Calculated properties

PdAuO2 (P63/mmc), neutral Au-on-Pd antisite, 32-atom cell by rVV10 → DOS within ~0.4 eV of E_F 0.583 states/eV per atom
C1 Ge1 Si1 (I41md, no. 109), (110) facet, t_film = 5.9 Å by rev-vdW-DF2 → workfunction 5.20 eV
A15 Mo3Al (Pm-3n), Mg substituting for Al, 1 in 8 by rMS-RPBEl → DOS within ~0.4 eV of E_F 0.423 states/eV per atom
Ir2 Rh1 (I41/amd, no. 141), (001) facet, t_film = 22.9 Å by optB88-vdW → DOS within ~0.2 eV of E_F 1.113 states/eV per atom
Ag2 Cr1 Pd9 (P4/mmm, no. 123), substitutional iron impurity at the chromium site, 1 of 4 replaced by DFT-r2SCAN (remark: not the ground state; doubtful: it includes the strain energy of another functional's geometry) → ΔE_sub -0.04 eV
Pt4Cu2InGa (I4/mmm) by DFT-HSE06 → V/N 14.8 Å³ per atom
Sn2 Te5 (C2/m, no. 12), (010) facet, t_film = 10.7 Å by WC → CBM depth below vacuum 4.10 eV
Ba1 Cu3 S3 (Pm-3n, no. 223), neutral copper-on-sulfur antisite defect, 28-atom host supercell by DFT-r2SCAN → DOS within ~0.4 eV of E_F 0.300 states/eV per atom
Al5As3Sb2 (Cm), Sn substituting for Sb (site 1 of 2), 1 in 6 by DFT-HSE06 → theoretical largest gap near E_F 0.964 eV, theoretical ε(lowest unoccupied) − ε(highest occupied) 0.000 eV
WZnAl2 (I4/mmm), Ge substituting for Al, 1 in 18 by optPBE-vdW → ΔE_sub 0.90 eV
Al5 Ni2 Ru1 Ti2 (P4/mmm, no. 123), (110) facet, t_film = 6.2 Å by DFT-r2SCAN → DOS within ~0.2 eV of E_F 0.706 states/eV per atom
Cs2 F5 O1 Sb1 (I4mm, no. 107), (100) facet, t_film = 12.6 Å by r2SCAN+D3(BJ) → valence band maximum below the vacuum level 6.26 eV
ordered Hg0.5Zn0.5S (Pna21, no. 33), (100) facet, t_film = 10.2 Å by DFT-HSE06 → theoretical VBM–CBM gap 2.14 eV
O6 Rh2 Sr1 (P-31m, no. 162), substitutional ruthenium impurity at the rhodium site, 1 of 6 replaced by DFT-PBEsol → lattice constant a 5.205 Å, unit cell dimension c 5.140 Å, mean dopant–neighbour distance over the 6 closest atoms 1.899 Å, atomic volume change ΔΩ/Ω_0 -0.003 %
Co5 Fe1 (P4/mmm, no. 123) by DFT-PBEsol → E_f 0.03 eV atom⁻¹
LiN3 (C2/m), Mg substituting for Li, 1 in 12 by DFT-HSE06 → theoretical largest gap near E_F 4.348 eV, theoretical ε(lowest unoccupied) − ε(highest occupied) 0.000 eV